Simulation summary

According to r2SCAN, ScZr3Co2 (Pmc21) has a d_NN(Zr–Co) of 2.53 angstrom and a d_NN(Sc–Co) of 2.72 angstrom.
According to r2SCAN, L21 InHfRh2 has a d_NN(Rh–Hf) of 2.79 angstrom and a d_NN(Rh–In) of 2.79 angstrom.